formula	space group	functional	result
CaAgReO5	P4/nmm	r2SCAN meta-GGA	bulk modulus B 70 GPa
Cr2O8RbSc	Pnma, No. 62	HSE06 hybrid DFT	calculated smallest direct band-gap energy E_g,dir 4.06 eV